Calculations on diffusion of the pair of substitutional Zn and a vacancy on Al sites along the Σ3 (112)[1-10] symmetric tilt grain boundary in L12 Al3Sc with r²SCAN (remark: not checked against measurements) yield a segregation energy from the same defect in bulk Al3Sc (negative if bound) of -0.44 eV.